Pb2ZnSSe2 (P-3m1), in the Pb2SnSSe2 lattice; DFT (r2SCAN); average nearest-neighbor distance ⟨dNN⟩ 2.963 Å; average nearest-neighbor distance at the 6-coordinate Zn site 2.861 Å
WMo2 (Fd-3m), in the WCr2 lattice; DFT (r2SCAN); average nearest-neighbor distance ⟨dNN⟩ 2.529 Å; average nearest-neighbor distance at the 6-coordinate Mo site 2.391 Å
HfIn (P21/m), in the NbIn lattice; DFT (r2SCAN); average nearest-neighbor distance ⟨dNN⟩ 2.891 Å; average nearest-neighbor distance at the 12-coordinate Hf site 3.040 Å
TaNbCo3Cu (R3m), biaxially strained by +3% in the (0001) plane, cell otherwise fixed; DFT (r2SCAN); average nearest-neighbor distance ⟨dNN⟩ 2.500 Å; shortest center-to-vertex distance in the Nb coordination polyhedron 2.706 Å; longest Nb–neighbour distance in the first coordination sphere 2.980 Å
TiMoCN (P31m), in the HfMoCN lattice; DFT (r2SCAN); average nearest-neighbor distance ⟨dNN⟩ 2.089 Å; average distance from the Ti site to its first coordination shell 2.208 Å
M'-type yttrium tantalate, biaxially strained by -1.5% in the (010) plane, cell otherwise fixed; DFT (r2SCAN); average nearest-neighbor distance ⟨dNN⟩ 1.961 Å; shortest center-to-vertex distance in the Ta coordination polyhedron 1.860 Å; longest Ta–neighbour distance in the first coordination sphere 2.200 Å
SrAgI2Br (C2), in the BaAgI2Br lattice; DFT (r2SCAN); average nearest-neighbor distance ⟨dNN⟩ 2.885 Å; average nearest-neighbor distance at the 8-coordinate Sr site 3.551 Å
TaRuP (F-43m), in the TaRuAs lattice; DFT (r2SCAN); average nearest-neighbor distance ⟨dNN⟩ 2.570 Å; average nearest-neighbor distance at the 4-coordinate P site 2.570 Å
zinc-blende beryllium selenide, shear strain of +4.5% between the [001] and [110] directions; DFT (r2SCAN); average nearest-neighbor distance ⟨dNN⟩ 2.210 Å; shortest center-to-vertex distance in the Be coordination polyhedron 2.210 Å; longest Be–neighbour distance in the first coordination sphere 2.267 Å
Mo2Ru3 (I4/mmm), on the lattice of V2Ru3; DFT (r2SCAN); average nearest-neighbor distance ⟨dNN⟩ 2.525 Å; average nearest-neighbor distance at the 8-coordinate Mo site 2.572 Å
GaPSiSe (P3m1), on the lattice of GaPSiS; r2SCAN+D3(BJ); average nearest-neighbor distance ⟨dNN⟩ 2.325 Å; average nearest-neighbor distance at the 3-coordinate Se site 2.392 Å
SrZrSeO6 (P312), in the SrZrTeO6 lattice; DFT (r2SCAN); average nearest-neighbor distance ⟨dNN⟩ 1.953 Å; average nearest-neighbor distance at the 6-coordinate Se site 1.832 Å
Cd3Pt4Li (I4/mmm), in the Cd3Pt4In lattice; DFT (r2SCAN); average nearest-neighbor distance ⟨dNN⟩ 2.842 Å; average nearest-neighbor distance at the 12-coordinate Li site 2.885 Å
Mg2AgGaTe4 (I-42m), +4.5% uniaxial strain along [001], other dimensions held; hybrid DFT (HSE06); average nearest-neighbor distance ⟨dNN⟩ 2.736 Å; shortest center-to-vertex distance in the Mg coordination polyhedron 2.837 Å; longest Mg–neighbour distance in the first coordination sphere 2.837 Å
PtSnTe3S (P3m1), uniaxial ε_[11-20] = +1%, ε⊥ = 0; r2SCAN+D3(BJ); average nearest-neighbor distance ⟨dNN⟩ 2.727 Å; shortest center-to-vertex distance in the S coordination polyhedron 2.698 Å; longest S–neighbour distance in the first coordination sphere 2.717 Å
Cu6GaGe (P-6m2), in the Cu6SnGe lattice; DFT (r2SCAN); average nearest-neighbor distance ⟨dNN⟩ 2.612 Å; average nearest-neighbor distance at the 12-coordinate Ga site 2.662 Å
full-Heusler FeCo2Ge, uniaxial ε_[111] = +1.6%, ε⊥ = 0; DFT (r2SCAN); average nearest-neighbor distance ⟨dNN⟩ 2.474 Å; shortest center-to-vertex distance in the Ge coordination polyhedron 2.474 Å; longest Ge–neighbour distance in the first coordination sphere 2.510 Å
Ga3BP4 (R3m), uniaxial ε_[0001] = +2%, ε⊥ = 0; DFT (r2SCAN); average nearest-neighbor distance ⟨dNN⟩ 2.223 Å; shortest center-to-vertex distance in the Ga coordination polyhedron 2.317 Å; longest Ga–neighbour distance in the first coordination sphere 2.389 Å
cupric oxide (P42/mmc), biaxially strained by +4.5% in the (100) plane, cell otherwise fixed; DFT (r2SCAN); average nearest-neighbor distance ⟨dNN⟩ 1.984 Å; shortest center-to-vertex distance in the O coordination polyhedron 1.973 Å; longest O–neighbour distance in the first coordination sphere 2.018 Å
KBiW2O8 (I-4), on the lattice of AgBiW2O8; DFT (r2SCAN); average nearest-neighbor distance ⟨dNN⟩ 1.903 Å; average nearest-neighbor distance at the 8-coordinate K site 2.567 Å
TiZrS3Se (Cm), on the lattice of HfZrS3Se; r2SCAN+D3(BJ); average nearest-neighbor distance ⟨dNN⟩ 2.502 Å; average nearest-neighbor distance at the 6-coordinate Ti site 2.510 Å
Sr2PdPt (R3m), in the Sr2PdCu lattice; DFT (r2SCAN); average nearest-neighbor distance ⟨dNN⟩ 2.864 Å; average nearest-neighbor distance at the 3-coordinate Pt site 2.524 Å
Ge2Y2S5 (P-3m1), in the Ge2Bi2S5 lattice; r2SCAN+rVV10; average nearest-neighbor distance ⟨dNN⟩ 2.677 Å; average nearest-neighbor distance at the 6-coordinate Y site 2.756 Å
NbMo4Pt2Al (P-4m2), in the NbMo4Pt2Cu lattice; DFT (r2SCAN); average nearest-neighbor distance ⟨dNN⟩ 2.530 Å; average nearest-neighbor distance at the 14-coordinate Al site 2.876 Å
brownmillerite Sr2In2O5, uniaxial ε_[100] = +1.6%, ε⊥ = 0; DFT (r2SCAN); average nearest-neighbor distance ⟨dNN⟩ 2.173 Å; shortest center-to-vertex distance in the O coordination polyhedron 2.037 Å; longest O–neighbour distance in the first coordination sphere 2.681 Å
Ba2GaVO6 (Fm-3m), on the lattice of Ba2GaTaO6; DFT (r2SCAN); average nearest-neighbor distance ⟨dNN⟩ 2.139 Å; average nearest-neighbor distance at the 6-coordinate V site 1.941 Å
W3Mo (P4/nmm), on the lattice of Ta3Mo; DFT (r2SCAN); average nearest-neighbor distance ⟨dNN⟩ 2.821 Å; average distance from the W site to its first coordination shell 2.969 Å
Ba2Sr2As2O (I4/mmm), in the Ba2Ca2As2O lattice; DFT (PBEsol); average nearest-neighbor distance ⟨dNN⟩ 2.755 Å; average nearest-neighbor distance at the 2-coordinate Sr site 2.332 Å
NaO3 (P21), at 5 GPa; DFT (r2SCAN); average nearest-neighbor distance ⟨dNN⟩ 1.572 Å; shortest center-to-vertex distance in the O coordination polyhedron 1.334 Å; longest O–neighbour distance in the first coordination sphere 1.349 Å
GdAuF6 (R-3); DFT (PBEsol); average nearest-neighbor distance ⟨dNN⟩ 2.119 Å
Li2CsCl3 (Immm), in the Li2TlCl3 lattice; hybrid DFT (HSE06); average nearest-neighbor distance ⟨dNN⟩ 2.537 Å; average nearest-neighbor distance at the 8-coordinate Cs site 3.403 Å
YWO4 (Cmmm), in the ScWO4 lattice; DFT (r2SCAN); average nearest-neighbor distance ⟨dNN⟩ 1.945 Å; average nearest-neighbor distance at the 6-coordinate Y site 2.133 Å